| crystal | space group | system | method | remark | result | measured |
|---|---|---|---|---|---|---|
| HfTi3Si2C6 | P3m1 | +2.4% uniaxial strain along [11-20] | B3PW91 | - | calculated energy gap 1.9 eV | - |
| N1 Zn2 | #136 | - | DFT (LDA) | - | enthalpy of formation 0.2 eV atom⁻¹ | - |
| Bi1 In1 Na1 | #1 | - | DFT (PBEsol) | - | average DOS within approximately ±0.2 eV of the Fermi level 0.115 states/eV per atom | - |
| Ge3Sn4C5 | P3m1 | - | hybrid DFT (HSE06) | - | calculated energy gap 0.0 eV | - |
| Ge2 Li1 P3 | #9 | - | PET-OMat-S (machine-learned potential) | - | volume per atom 21 Å³/atom | - |
| Ga4 Ni1 | #152 | - | DFT (PBEsol) | - | average DOS within approximately ±0.4 eV of the Fermi level 0.391 states/eV per atom | - |
| Pb7 Se6 Te1 | #12 | - | DFT (LDA) | doubtful: the gap is so narrow that the bands may be inverted | effective mass of electrons 0.11 m₀ | - |
| TaNbN | Cm | - | DFT (r2SCAN) | - | volume per atom 13 Å³/atom | - |
| BaAuSeF | P4/nmm | - | revPBE0 | - | volume per atom 23 Å³/atom | - |
| Mg4CoSTe4 | I-4 | - | hybrid DFT (HSE06) | doubtful: it includes the strain energy of another functional's geometry | enthalpy of formation -1.0 eV atom⁻¹ | - |
| Cu1 Fe2 In1 S4 | #121 | ε_biax = +1.5% in the (001) plane | DFT (PBEsol) | - | average DOS within approximately ±0.2 eV of the Fermi level 0.835 states/eV per atom; maximum spin magnetic moment on a single atom 2.711 μ_B; E_strain 1.496 meV/atom; half-trace of the in-plane stress tensor (compression negative) 1.009 GPa | - |
| Co1 O6 Pb1 Ru1 | #163 | - | r2SCAN-L | doubtful: it includes the strain energy of another functional's geometry | enthalpy of formation -1.2 eV atom⁻¹ | - |
| Mg5 S2 Te4 Zn1 | #156 | - | DFT (PBEsol) | - | minimum optical phonon frequency ω_min at the Γ point (imaginary modes negative) 23.15 cm⁻¹; orientationally averaged electronic relative permittivity εr,∞ 5.692; long-wavelength index of refraction (isotropic average) 2.386 | - |
| Br2 Li4 O1 | #139 | ε_biax = -1% in the (110) plane | DFT (PBEsol) | - | effective mass of electrons 0.42 m₀ | - |
| Hf5ZrZn2O2 | Amm2 | - | hybrid DFT (HSE06) | - | calculated energy gap 0.0 eV | - |
| cinnabar-type HgSe | - | in the unit cell of HgS | PBE0@PBE | - | calculated energy gap 1.7 eV | unstrained HgSe (F-43m): band gap 0.0 eV (zero-gap material) |
| TiTaMo4 | F-43m | - | DFT (PBEsol) | - | volume per atom 17 Å³/atom | - |
| Ga1 S3 Sb3 Te3 | #6 | - | r2SCAN+D3(BJ) | - | enthalpy of formation -0.2 eV atom⁻¹ | - |
| BaAu2Al2 | P4/nmm | at 1 GPa | TM | - | average DOS within approximately ±0.2 eV of the Fermi level 0.609 states/eV per atom | - |
| B1 Ga1 N2 | #187 | at p = 3 GPa | rev-vdW-DF2 | - | effective mass of electrons 0.43 m₀ | - |
| Au3 Ni5 | #119 | FM state | r2SCAN+rVV10 | - | average DOS within approximately ±0.4 eV of the Fermi level 1.118 states/eV per atom; spin polarization near the Fermi level -70.82 %; maximum spin magnetic moment on a single atom 0.704 μ_B | - |
| Ta3 W1 | #71 | - | DFT (PBEsol) | - | volume per atom 17 Å³/atom | - |
| Ta2 Zn1 | #69 | +1% [010] uniaxial strain | DFT (LDA) | - | calculated energy gap 0.0 eV | - |
| Sc2SbS | R-3m | on the lattice of Sc2BiS | DFT (r2SCAN) | - | mean NN distance 2.748 Å; average distance from the Sb site to its 6 nearest neighbors 2.918 Å | - |